Be2 Ca1 P2 (P-3m1, no. 164) by HSE06 hybrid DFT → net magnetic moment μ 0.00 μB per atom
Mg1 O72 Sr11 V24 (Pm, no. 6) by r2SCAN meta-GGA → enthalpy of formation -2.80 eV per atom
Cr3 Si1 Ta2(11-21) surface (P63/mmc, no. 194), without spin polarization by r2SCAN+rVV10 → surface energy γ 3.73 J/m2
WC-type molybdenum monophosphide by r2SCAN meta-GGA → calculated density 7.31 g cm⁻³, atomization energy per atom 5.21 eV per atom, DOS at the Fermi level 0.369 per eV per atom [observed: density 7.271 g/cm³ (X-ray)]
germanium ditelluride (GeTe2) (I-42d, no. 122), (1 0 0) surface by r2SCAN+rVV10 → surface energy γ 0.40 J/m2
As1 O3 Tl1 (R-3, no. 148) by r2SCAN meta-GGA → bulk modulus B 31 GPa
CaGa(HPO4)(PO4)·2H2O (P21, no. 4) by HSE06 hybrid DFT → calculated E_g 6.46 eV
Cd2 S3 Zn1 (Imm2, no. 44) by r2SCAN meta-GGA → calculated E_g 1.77 eV
Na2 Se3 Sn2 (P21/c, no. 14) by HSE06 hybrid DFT → calculated E_g 1.53 eV
Mo1 Pd6 Ti1 (Pmm2, no. 25) by r2SCAN meta-GGA → mean atomic volume 14.8 Å3/atom
PbHfO3 (I4/m) by r2SCAN meta-GGA → net magnetic moment μ 0.00 μB per atom
Be1 Ca1 S2 (I-42d, no. 122) by HSE06 hybrid DFT → net magnetic moment μ 0.00 μB per atom
Nb1 Ru2 Ti1(2 2 1) surface (Fm-3m, no. 225) by r2SCAN+rVV10 → WF 4.13 eV
Ge1 Pd72 Si23 (P1, no. 1) by r2SCAN meta-GGA → enthalpy of formation -0.60 eV per atom
Ca32Ti7WN32 (P1), (1-11) surface by r2SCAN meta-GGA (remark: may be polar) → surface energy γ 1.04 J/m2
Cr8Hf7MoF48 (I4/mmm) by r2SCAN+U → mean atomic volume 17.0 Å3/atom